Calculated properties

| Crystal | Space group | experiment | Method | Remark | Result |
|---|---|---|---|---|---|
| hexagonal Y<sub>2</sub>Ni<sub>2</sub>Te | #187 | - | SevenNet-0 (machine-learned potential) | - | Voigt–Reuss–Hill shear modulus 25.48 GPa; Hill-averaged Young's modulus 67.71 GPa; C<sub>11</sub> 93.07 GPa; C<sub>12</sub> 56.74 GPa; C<sub>13</sub> 44.80 GPa; C<sub>33</sub> 114.8 GPa |
| In2Ga2Te3S3 | Cm | - | SevenNet-l3i5+D3(BJ) (machine-learned potential) | - | Voigt–Reuss–Hill shear modulus 10.77 GPa; Hill-averaged Young's modulus 28.65 GPa; ω<sub>max</sub>(Γ) of the simulation cell 299.2 1/cm; ΔE<sub>mix</sub> vs. Cmc21 InGaS<sub>3</sub> and Cmc21 InGaTe<sub>3</sub> 32.05 meV/atom; Poisson's ratio (Hill) 0.331 |
| tetragonal RbCaF<sub>3</sub> | #127 | RbCaF3 (perovskite, Pm-3m): shear modulus = 27.28 GPa (298 K, Hill average of measured single-crystal constants, ultrasonic pulse) | LDA | - | Voigt–Reuss–Hill shear modulus 30.32 GPa; Hill-averaged Young's modulus 78.51 GPa; C<sub>11</sub> 88.78 GPa; C<sub>12</sub> 48.97 GPa; C<sub>13</sub> 39.48 GPa |
| hexagonal PbTe | #194 | PbTe (Fm-3m): shear modulus = 22.6 GPa; PbTe (cubic, Fm-3m): Young's modulus = 56 GPa (293 K, polycrystal average from single-crystal data) | PBEsol | - | Voigt–Reuss–Hill shear modulus 20.03 GPa; Hill-averaged Young's modulus 52.01 GPa; C<sub>11</sub> 54.25 GPa; C<sub>12</sub> 30.71 GPa; C<sub>13</sub> 37.71 GPa; C<sub>33</sub> 75.26 GPa |
| monoclinic KMgCuSe<sub>2</sub> | #13 | - | PET-OMat-S (machine-learned potential) | - | Voigt–Reuss–Hill shear modulus 8.26 GPa; Hill-averaged Young's modulus 21.70 GPa; Poisson's ratio (Hill) 0.314; polycrystalline longitudinal elastic wave velocity v<sub>l</sub> 2.954 km s⁻¹; transverse acoustic velocity v<sub>T</sub> in polycrystalline form 1.538 km s⁻¹; Debye temperature from elastic wave velocities 170.6 K |
| cubic Sc<sub>4</sub>ZrTi<sub>3</sub>Co<sub>8</sub> | #221 | - | PBEsol | - | Voigt–Reuss–Hill shear modulus 61.92 GPa; Hill-averaged Young's modulus 163.1 GPa; ω<sub>max</sub>(Γ) of the simulation cell 326.0 1/cm; ΔE<sub>mix</sub> vs. Fm-3m ScTiCo<sub>2</sub> and Fm-3m ScZrCo<sub>2</sub> 7.703 meV/atom; Poisson's ratio (Hill) 0.317; polycrystalline longitudinal elastic wave velocity v<sub>l</sub> 5.913 km s⁻¹ |
| Au2CuSn4 | C2/m | - | PET-OMAD-S (machine-learned potential) | - | Voigt–Reuss–Hill shear modulus 15.85 GPa; Hill-averaged Young's modulus 44.30 GPa; Poisson's ratio (Hill) 0.397; polycrystalline longitudinal elastic wave velocity v<sub>l</sub> 3.047 km s⁻¹; transverse acoustic velocity v<sub>T</sub> in polycrystalline form 1.257 km s⁻¹; Debye temperature from elastic wave velocities 151.0 K |
| tetragonal Ir<sub>2</sub>AuZn<sub>3</sub> | #123 | - | PET-MAD-S 1.6 (machine-learned potential) | - | Voigt–Reuss–Hill shear modulus 69.22 GPa; Hill-averaged Young's modulus 183.1 GPa; C<sub>11</sub> 229.1 GPa; C<sub>12</sub> 148.3 GPa; C<sub>13</sub> 133.4 GPa; C<sub>33</sub> 262.6 GPa |
| triclinic SbTeSe | #2 | - | SOGGA | doubtful: the k-mesh, or the interpolation on it, may be too coarse | Voigt–Reuss–Hill shear modulus 12.99 GPa; Hill-averaged Young's modulus 34.38 GPa |
| orthorhombic V<sub>5</sub>Al | #65 | - | PET-MAD-S 1.6 (machine-learned potential) | - | Voigt–Reuss–Hill shear modulus 56.83 GPa; Hill-averaged Young's modulus 151.6 GPa; Poisson's ratio (Hill) 0.334; polycrystalline longitudinal elastic wave velocity v<sub>l</sub> 6.325 km s⁻¹; transverse acoustic velocity v<sub>T</sub> in polycrystalline form 3.156 km s⁻¹; Debye temperature from elastic wave velocities 440.9 K |
| tetragonal W<sub>2</sub>Pd | #129 | - | PET-OMat-S (machine-learned potential) | - | Voigt–Reuss–Hill shear modulus 81.91 GPa; Hill-averaged Young's modulus 221.6 GPa; C<sub>11</sub> 331.4 GPa; C<sub>12</sub> 241.4 GPa; C<sub>13</sub> 191.9 GPa; C<sub>33</sub> 341.0 GPa |
| monoclinic Ba<sub>4</sub>GeTeIBr | #10 | - | SG4 | - | Voigt–Reuss–Hill shear modulus 12.64 GPa; Hill-averaged Young's modulus 31.63 GPa; ΔE<sub>mix</sub> vs. P2/m Ba<sub>4</sub>GeTeI<sub>2</sub> and P2/m Ba<sub>4</sub>GeTeBr<sub>2</sub> -6.713 meV/atom; Poisson's ratio (Hill) 0.252; polycrystalline longitudinal elastic wave velocity v<sub>l</sub> 2.789 km s⁻¹; transverse acoustic velocity v<sub>T</sub> in polycrystalline form 1.607 km s⁻¹ |
| cubic Nb<sub>3</sub>Mo<sub>13</sub> | #221 | - | PBEsol | - | Voigt–Reuss–Hill shear modulus 123.5 GPa; Hill-averaged Young's modulus 320.3 GPa; C<sub>11</sub> 485.3 GPa; C<sub>12</sub> 151.5 GPa; C<sub>44</sub> 100.8 GPa; Poisson's ratio (Hill) 0.297 |
| rhombohedral TaMo<sub>7</sub> | #166 | - | PET-OMat-S (machine-learned potential) | - | Voigt–Reuss–Hill shear modulus 104.9 GPa; Hill-averaged Young's modulus 275.0 GPa; C<sub>11</sub> 375.0 GPa; C<sub>12</sub> 168.2 GPa; C<sub>13</sub> 182.9 GPa; C<sub>33</sub> 362.9 GPa |
| monoclinic Fe<sub>3</sub>Co<sub>2</sub>Ga | #12 | - | MACE-MPA-0 (machine-learned potential) | - | Voigt–Reuss–Hill shear modulus 77.14 GPa; Hill-averaged Young's modulus 202.9 GPa; ω<sub>max</sub>(Γ) of the simulation cell 279.1 1/cm; Poisson's ratio (Hill) 0.315; polycrystalline longitudinal elastic wave velocity v<sub>l</sub> 5.902 km s⁻¹; transverse acoustic velocity v<sub>T</sub> in polycrystalline form 3.065 km s⁻¹ |
| monoclinic Nb<sub>4</sub>Co<sub>5</sub>Ni<sub>3</sub> | #6 | - | PET-OMat-S (machine-learned potential) | - | Voigt–Reuss–Hill shear modulus 84.98 GPa; Hill-averaged Young's modulus 222.3 GPa; ω<sub>max</sub>(Γ) of the simulation cell 370.6 1/cm; ΔE<sub>mix</sub> vs. P63/mmc NbCo<sub>2</sub> and P63/mmc NbNi<sub>2</sub> 5.517 meV/atom; Poisson's ratio (Hill) 0.308; polycrystalline longitudinal elastic wave velocity v<sub>l</sub> 5.807 km s⁻¹ |
| Ru5Pt2 | Immm | - | PET-MAD-S 1.6 (machine-learned potential) | - | Voigt–Reuss–Hill shear modulus 143.9 GPa; Hill-averaged Young's modulus 365.6 GPa; Poisson's ratio (Hill) 0.270; polycrystalline longitudinal elastic wave velocity v<sub>l</sub> 5.493 km s⁻¹; transverse acoustic velocity v<sub>T</sub> in polycrystalline form 3.084 km s⁻¹; Debye temperature from elastic wave velocities 423.6 K |
| orthorhombic TaFeCo<sub>2</sub>As<sub>2</sub> | #26 | - | SevenNet-l3i5 (machine-learned potential) | - | Voigt–Reuss–Hill shear modulus 48.94 GPa; Hill-averaged Young's modulus 134.0 GPa; ω<sub>max</sub>(Γ) of the simulation cell 326.4 1/cm; Poisson's ratio (Hill) 0.369; polycrystalline longitudinal elastic wave velocity v<sub>l</sub> 4.742 km s⁻¹; transverse acoustic velocity v<sub>T</sub> in polycrystalline form 2.159 km s⁻¹ |
| tetragonal Al<sub>2</sub>SnTe | #122 | - | SevenNet-0 (machine-learned potential) | - | Voigt–Reuss–Hill shear modulus 11.83 GPa; Hill-averaged Young's modulus 32.33 GPa; C<sub>11</sub> 53.02 GPa; C<sub>12</sub> 33.43 GPa; C<sub>13</sub> 34.36 GPa; C<sub>33</sub> 52.71 GPa |
| Mg8Si3Ge | Pm-3m | - | PET-OMat-S (machine-learned potential) | - | Voigt–Reuss–Hill shear modulus 44.82 GPa; Hill-averaged Young's modulus 108.3 GPa; ω<sub>max</sub>(Γ) of the simulation cell 321.6 1/cm; ΔE<sub>mix</sub> vs. Fm-3m Mg<sub>2</sub>Ge and Fm-3m Mg<sub>2</sub>Si -0.557 meV/atom; Poisson's ratio (Hill) 0.208; polycrystalline longitudinal elastic wave velocity v<sub>l</sub> 7.346 km s⁻¹ |
| cubic Na<sub>4</sub>Cd<sub>4</sub>As<sub>3</sub>P | #215 | - | PET-MAD-S 1.6 (machine-learned potential) | - | Voigt–Reuss–Hill shear modulus 27.43 GPa; Hill-averaged Young's modulus 68.50 GPa; ω<sub>max</sub>(Γ) of the simulation cell 255.3 1/cm; ΔE<sub>mix</sub> vs. F-43m NaCdAs and F-43m NaCdP 1.610 meV/atom; Poisson's ratio (Hill) 0.249; polycrystalline longitudinal elastic wave velocity v<sub>l</sub> 4.113 km s⁻¹ |
| monoclinic BaScAuTe<sub>3</sub> | #11 | - | PET-MAD-S 1.6 (machine-learned potential) | - | Voigt–Reuss–Hill shear modulus 19.05 GPa; Hill-averaged Young's modulus 48.57 GPa; Poisson's ratio (Hill) 0.275; polycrystalline longitudinal elastic wave velocity v<sub>l</sub> 3.022 km s⁻¹; transverse acoustic velocity v<sub>T</sub> in polycrystalline form 1.685 km s⁻¹; Debye temperature from elastic wave velocities 177.0 K |
| trigonal Co<sub>4</sub>Ni<sub>2</sub>Cu | #156 | - | SevenNet-0 (machine-learned potential) | - | Voigt–Reuss–Hill shear modulus 55.82 GPa; Hill-averaged Young's modulus 149.0 GPa; C<sub>11</sub> 242.9 GPa; C<sub>12</sub> 131.1 GPa; C<sub>13</sub> 82.44 GPa; C<sub>33</sub> 276.4 GPa |
| CsClF6 | R-3 | - | PBEsol | - | Voigt–Reuss–Hill shear modulus 4.99 GPa; Hill-averaged Young's modulus 12.87 GPa; C<sub>11</sub> 17.57 GPa; C<sub>12</sub> 5.21 GPa; C<sub>13</sub> 4.74 GPa |